lead disulfide (PbS2) in Pnnm, orthorhombic, (001) face, film thickness 10.9 Å | MS2 | theoretical bandgap 0.53 eV
CrCo in Pmma, orthorhombic | r2SCAN-L | theoretical bandgap 0.00 eV
NbWCo6 in Pmm2 | hybrid DFT (HSE06) | theoretical bandgap 0.00 eV
TiNb7 in I4/mmm, tetragonal, (100) face, film thickness 4.6 Å | hybrid DFT (HSE06) | theoretical bandgap 0.00 eV; vs expt.: bulk Nb0.875Ti0.125 (alloy, Im-3m): band gap 0 eV (a metal, no gap)